Simulation summary

Crystal; System; Theory; Remark; Result
H at an O vacancy near the interface of SiO₂ with the polar faces of 4H-SiC; 3.1 Å deep in amorphous SiO₂ measured from interface 1, SiO₂ on the (0001) Si face of 4H-SiC; DFT-r2SCAN; "one site in one model; not checked against measurements"; "binding energy (positive if bound) relative to interstitial H 4.1 Å into the amorphous SiO2 (Fermi level at the VBM of 4H-SiC) 1.20 eV; binding energy (positive if bound) relative to interstitial H 4.1 Å into the amorphous SiO2 (Fermi level at mid-gap of 4H-SiC) 1.53 eV; binding energy (positive if bound) relative to interstitial H 4.1 Å into the amorphous SiO2 (Fermi level at the CBM of 4H-SiC) 0.69 eV"
C_O with added H near the a-SiO₂/a-InGaZnO₄ interface; distance from interface 1 into the amorphous SiO₂: 1.2 Å; DFT-HSE06; "one site in one model; includes a wider rearrangement of the stack; an unsure charge correction; the passivant doesn't stay bonded at the defect; not checked against measurements"; EB, positive when bound, relative to interstitial H 4.1 Å deep in amorphous SiO₂, EF at the centre of the amorphous InGaZnO₄ gap 0.30 eV